DFT results

At the N12 level, La2NiO4 in Cmce (at 10 GPa) shows a magnetic moment of 0.1 μB per atom.